{"compound": "rhombohedral Ta₂NbP₃ (101̄0)", "space_group": "#155", "system": "6.6 Å slab", "method": "GGA-PBEsol", "E_surf [J/m^2]": 2.74}
{"compound": "tetragonal Ta₃Mo", "space_group": "#129", "system": "neutral vacant Mo site, supercell of 32 atoms", "method": "GGA-PBEsol", "mean density of states in a window of roughly ±0.4 eV centred on E_F [states/eV per atom]": 1.027}
{"compound": "tetragonal YInBi₂", "space_group": "#123", "method": "r2SCAN meta-GGA", "calculated electronic band gap [eV]": 0.00}
{"compound": "Ca2SnO4", "space_group": "Pbam", "system": "Bi substituting for Ca, 1 in 8", "method": "GGA-PBEsol", "substitution energy [eV]": 5.92}
{"compound": "monoclinic Sc₆As₅Te", "space_group": "#12", "system": "neutral Te antisite on the Sc site (site 2 of 2), 36-atom supercell, referenced to the pure elements", "method": "r2SCAN+D3(BJ)", "E_form [eV]": 5.67}
{"compound": "tetragonal V₂Pd₅Au", "space_group": "#139", "method": "SevenNet-0 (machine-learned potential)", "remark": "not the ground state", "polycrystalline transverse sound velocity [km/s]": 2.226, "θ_D from the mean sound velocity [K]": 300.1}
{"compound": "CaYSn2", "space_group": "P4/mmm", "method": "PET-MAD-S 1.6 (machine-learned potential)", "Hill shear modulus [GPa]": 23.00, "Young's modulus (Voigt–Reuss–Hill average) [GPa]": 59.48, "elastic stiffness constant C11 [GPa]": 75.72, "elastic stiffness constant C12 [GPa]": 26.20, "elastic stiffness constant C13 [GPa]": 33.43, "elastic stiffness constant C33 [GPa]": 98.46}
{"compound": "monoclinic SrAsH", "space_group": "#11", "system": "Si at the As position, 1 in every 16 substituted", "method": "HSE06 hybrid DFT", "remark": "doubtful: it includes the strain energy of another functional's geometry", "substitution energy [eV]": 2.45}
{"compound": "orthorhombic BeGeN₂ (1 0 0)", "space_group": "#33", "system": "10.3 Å slab", "method": "r2SCAN meta-GGA", "E_surf [J/m^2]": 2.19}
{"compound": "monoclinic Mo₂TaNbAs₆", "space_group": "#8", "method": "r2SCAN meta-GGA", "formation energy [eV atom⁻¹]": -0.37}
{"compound": "orthorhombic Mg₂CuNiGe₂ (0 1 0)", "space_group": "#72", "system": "6.2 Å slab", "method": "OFR2", "mean density of states in a window of roughly ±0.2 eV centred on E_F [states/eV per atom]": 0.673}
{"compound": "monoclinic Ca₆S₅ (0 1 0)", "space_group": "#12", "system": "6.0 Å slab", "method": "WC", "valence band maximum below the vacuum level [eV]": 3.46}
{"compound": "triclinic BaSi₇P₁₀", "space_group": "#1", "method": "SevenNet-0+D3(BJ) (machine-learned potential)", "Hill shear modulus [GPa]": 19.47, "Young's modulus (Voigt–Reuss–Hill average) [GPa]": 52.13, "Poisson's ratio (Hill)": 0.339}
{"compound": "LaPt4Ag", "space_group": "F-43m", "system": "Ni substituting for Pt, 1 in 16", "method": "r2SCAN+rVV10", "mean density of states in a window of roughly ±0.4 eV centred on E_F [states/eV per atom]": 0.579}
{"compound": "hexagonal FrScSe₂ (112̄0)", "space_group": "#194", "system": "6.0 Å slab", "method": "GGA-PBEsol", "calculated minimum direct band gap [eV]": 1.114}
{"compound": "orthorhombic Lu₂Te₃ (0 0 1)", "space_group": "#70", "system": "18.9 Å slab", "method": "HSE06 hybrid DFT", "E_surf [J/m^2]": 0.36}